DFT results

bare MgO(100), surface Mg atom (bonded to 5 O, and to N of the adsorbate; level with the adsorbate-free surface's top heavy atom) beside intact adsorbed aniline, coverage 0.71 per nm² by HSE06 ΔSCF on r²SCAN+rVV10 geometries (remark: its calibration, in a metal, may not carry over) -> core-level Mg 2p3/2 binding energy (from the vacuum level of the adsorbate-free surface, calibrated to one measured line) 53.59 eV